compound & space group & functional & result & experimental value \\
\hline
Zn$_3$InAlN$_4$ & P6$_3$mc & r²SCAN & crystal density 5.93 g/cm3; energy relative to competing phases 101 meV per atom; atomisation energy per atom 3.58 eV atom⁻¹ & - \\
Bi2FeTe5 & P1 & r2SCAN+rVV10 & crystal density 6.87 g/cm3; energy relative to competing phases 42 meV per atom; atomisation energy per atom 2.98 eV atom⁻¹ & - \\
Na$_2$MgMn$_2$P$_2$H$_2$ & I4/mmm & r²SCAN & crystal density 3.04 g/cm3; energy relative to competing phases -1 meV per atom; atomisation energy per atom 2.99 eV atom⁻¹ & - \\
TaB$_6$ & P$\bar{3}$m1 & r²SCAN & crystal density 7.11 g/cm3; energy relative to competing phases 183 meV per atom; atomisation energy per atom 6.61 eV atom⁻¹; electronic density of states at the Fermi level N(E$_F$) 0.13 per eV per atom & - \\
Bi$_2$SnTe$_4$ & R$\bar{3}$m & r2SCAN+rVV10 & crystal density 7.30 g/cm3; energy relative to competing phases -4 meV per atom; atomisation energy per atom 2.91 eV atom⁻¹ & density = 7.49 g/cm³ (trigonal, calculated from lattice parameters) \\
ordered GeSe$_{0.8}$S$_{0.2}$ & Pnma & r2SCAN+rVV10 & crystal density 5.17 g/cm3; energy relative to competing phases 48 meV per atom; atomisation energy per atom 3.62 eV atom⁻¹ & - \\
Ba$_2$MnF$_7$ & C2/c & r2SCAN+U & crystal density 4.77 g/cm3; energy relative to competing phases 6 meV per atom & - \\
Sc2Ta2N & P4/nmm & r²SCAN & crystal density 9.41 g/cm3; energy relative to competing phases 110 meV per atom; atomisation energy per atom 6.53 eV atom⁻¹; electronic density of states at the Fermi level N(E$_F$) 0.97 per eV per atom & - \\
Mn4SiB & P3m1 & r²SCAN & crystal density 6.20 g/cm3; energy relative to competing phases 285 meV per atom; atomisation energy per atom 4.02 eV atom⁻¹; electronic density of states at the Fermi level N(E$_F$) 0.46 per eV per atom & - \\
Co$_3$Ni$_4$Pt & Pmmm & r²SCAN & crystal density 11.08 g/cm3; energy relative to competing phases 33 meV per atom; atomisation energy per atom 4.84 eV atom⁻¹; electronic density of states at the Fermi level N(E$_F$) 0.78 per eV per atom & - \\
CuPtS$_2$ & P2$_1$ & r2SCAN+rVV10 & crystal density 7.73 g/cm3; energy relative to competing phases 56 meV per atom; atomisation energy per atom 4.45 eV atom⁻¹ & - \\
ScTi$_{14}$FeC$_{15}$H & I$\bar{4}$m2 & PBEsol & crystal density 4.99 g/cm3; energy relative to competing phases 81 meV per atom; electronic density of states at the Fermi level N(E$_F$) 0.26 per eV per atom & - \\
CaMnTiN$_3$ & Cmcm & r²SCAN & crystal density 4.28 g/cm3; energy relative to competing phases 226 meV per atom; atomisation energy per atom 5.12 eV atom⁻¹; electronic density of states at the Fermi level N(E$_F$) 0.11 per eV per atom & - \\
Cr$_2$InSi & P1 & r²SCAN & crystal density 6.32 g/cm3; energy relative to competing phases 147 meV per atom; atomisation energy per atom 3.51 eV atom⁻¹; electronic density of states at the Fermi level N(E$_F$) 0.54 per eV per atom & - \\
NbRuS$_4$ & Pc & r2SCAN+rVV10 & crystal density 5.27 g/cm3; energy relative to competing phases 67 meV per atom; atomisation energy per atom 5.21 eV atom⁻¹; electronic density of states at the Fermi level N(E$_F$) 0.17 per eV per atom & - \\
BaCO$_3$ & Pmmn & r²SCAN & crystal density 4.93 g/cm3; energy relative to competing phases 47 meV per atom; atomisation energy per atom 6.04 eV atom⁻¹ & BaCO3 (witherite, Pnma): density = 4.2865 g/cm³ \\